| Formula | Symmetry | Case | Method | Remark | Result |
|---|---|---|---|---|---|
| Pd5Al3 | Pbam | neutral Al-on-Pd antisite (next to 6 Al and 7 Pd), 32-atom cell, Al-rich | RPBE | doubtful: it includes the strain energy of another functional's geometry | formation energy E_f -0.20 eV |
| monoclinic Ca1 N1 Sr1 | P2/m | - | PET-OMat-S (machine-learned potential) | - | cell volume per atom 26.8 A^3/atom |